First-principles data

Formula & Case & Theory & Remark & Formation energy with Fermi level at valence band top (charge +1) [eV] & Formation energy with Fermi level at valence band top (charge -1) [eV] \\
\hline
β-dicalcium silicate & phosphorus-for-silicon substitution, in the growth that favours it most & r²SCAN with HSE06 band edges & further charges may be stable & -3.56 & 6.43 \\